| crystal | functional | remark | thermochemical threshold energy at 0 K [eV] |
|---|---|---|---|
| gas-phase dissociative electron attachment e⁻ + AuMe2(PMe3) → AuMe2⁻ + PMe3 | r²SCAN-D4//ωB97X-D3(BJ) | not checked against measurements | -1.26 |